PbSrHfSnO6 [Pmmm], at 6 GPa
functional: MACE-MPA-0 (machine-learned potential)
average volume per atom: 13.6 Å³/atom

LaScGaN3 [I4mm]
functional: DFT (PBEsol)
average volume per atom: 13.4 Å³/atom